First-principles data

## ZnS (F-43m), sulfur on the zinc site at the undissociated screw dislocation, Burgers vector 1/2⟨110⟩, line along ⟨110⟩, core structure: shuffle set, in the middle of a six-membered ring, one defect per 15.2 Å of line
r²SCAN results
remark: this method missed its lab check in Si; the core shifts or is rebuilt, so it depends on the defects' spacing
binding energy to the dislocation (positive = attractive) at a Fermi level 0.12 eV above the VBM: 1.85 eV
binding energy to the dislocation (positive = attractive) at a Fermi level 2.52 eV above the VBM: 3.05 eV

## 3.12 cat.% Sr-doped tetragonal ZrO₂ (P42/nmc) with 1.56% compensating plus 3.12% uncompensated vacancies on the O sites, cell and ions relaxed to zero stress, single Zr₃₁SrO₆₁ SQS cell
r²SCAN results
remark: the same calculation in r2SCAN+rVV10 missed its lab check; the tetragonal cell has distorted in this method
ΔE relative to the polar Pca2_1 phase: 8.8 meV per formula unit

## the sublimation Co2(C8H17N2)4(s) → Co2(C8H17N2)4(g) (C8H17N2 has SMILES CC[N-]C(C)=NC(C)(C)C), molecular crystal, space group P21/c, 4 formula units per primitive cell
r2SCAN-D4//rev-vdW-DF2 results
remark: the same calculation in rev-vdW-DF2 missed its lab check on differences between like compounds
static-lattice sublimation energy: 163.4 kJ/mol
heat of sublimation at 298 K (approximated as static energy − 2RT): 158.4 kJ/mol
van der Waals (D4) contribution to the static-lattice sublimation energy: 115.6 kJ/mol

## aqueous-phase rupture of the Si–O linkage by H2O in aluminum silicate modeled as the cluster Si(OH)₃-OAl(OH)₂(H₂O), 3 additional explicit water molecules, pure water, associative mechanism
r2SCAN-D4/SMD//B3LYP-D4 results
remark: this method missed its lab check; includes the metal's uptake of water; the metal may hold too few waters; forms with a further bridge, which can be much lower, were left out
TS2 free energy referenced to the free reactants (H-transfer step, T = 25 °C): 41.0 kJ/mol